At the r2SCAN level, the (100) BaZnP2O7 surface (P-1, #2) (O-terminated, with O and BaZnO beneath, from the bulk band edges) shows an electron affinity of 1.98 eV. According to HSE06, C_O in Ba3W2O9 (R-3c, #167) (36f lattice site located at -0.0, 0.16, 0.09) (remark: further charges may be stable) has a transition level below conduction band (+1/-2) of 1.84 eV.